Computed values

| crystal | space group | case | method | volume [Å^3/atom] |
|---|---|---|---|---|
| SrIrRhS6 | P312 | - | MACE-MPA-0 (machine-learned potential) | 20.9 |
| Ru₃NbSi₄ | R3, no. 146 | - | SevenNet-l3i5 (machine-learned potential) | 14.1 |
| Al₃NPAs | Imm2, no. 44 | (001) plane strained biaxially by -3% | vdW-DF3-opt2 | 16.9 |
| LiO₈ | P1̄, no. 2 | - | DFT-LDA | 9.2 |